Crystal, System, Method, Remark, "Reaction energy per molecule (from the uncoated surface and the gas, negative if favourable) [eV]", Work function of the uncoated surface [eV]
bare Cu(100) surface, "ordered monolayer of the phosphonic acid C2H7O3P (R-PO(OH)2 → RPO3H* + ½ H2, R = ethyl), 4.51 molecules per square nanometre, with 2 in the computational cell", r2SCAN+rVV10 on rev-vdW-DF2 geometries, not checked against measurements, -2.11, 4.65